crystal  space group  system  method  calculated E_gap [eV]
monoclinic CI3F3Ge  C2/m, No. 12  -  HSE06+D3  3.3
tetragonal AlWMo2  P4/mmm, No. 123  -  DFT (PBEsol)  0.0
monoclinic C4HN5  P21/c, No. 14  +1.5% strain applied along the [100] axis  evGW0@r2SCAN  7.3
YSc2Ga2N5  I4/mmm  -  hybrid DFT (HSE06)  1.3